{"formula": "beta-Si3N4 (0001) surface, 6.0 NH2/nm² + 6.0 NH/nm²", "case": "reaction N-H* + BCl3 → N-BCl2* + HCl (first ligand exchange), periodic surface cell, 1.50 nm²", "xc": "r2SCAN+rVV10", "product-state bond length of the newly formed B–N bond [angstrom]": 1.38}